Calculated properties

## Si(001) 2×1 surface, H-terminated away from the reaction site, with one P atom in the nearest top-layer site of the same kind not bonded to the reaction site, reaction Cl* + H* → HCl(g) (recombinative desorption) at neighbouring atoms of two dimers in one row (Si-Cl and Si-H), H-free P, 2.36 nm² cell
r2SCAN+rVV10 results
remark: this method missed its lab check on barriers; a lower path may exist
E_act: 2.98 eV
reverse barrier from the adsorbed products: 0.04 eV
effective energy barrier including the desorption step (largest climb from any state to any later state): 3.14 eV

## β-Si3N4(0001) with 6.0 NH2 and 6.0 NH per nm², intact adsorbed Ti(OiPr)4, coverage 0.67 per nm²
r2SCAN on r2SCAN+rVV10 geometries results
adsorbate-induced vacuum level shift relative to the adsorbate-free surface: 0.28 eV